When an extra Au atom in amorphous InGaZnO4 (charge +3, mean over cells' lowest sites) is calculated with r²SCAN (remark: a learned potential made the glass), the electrons lost by Au according to Bader charge analysis is 1.14 e and the M_tot is 0.0 μ_B.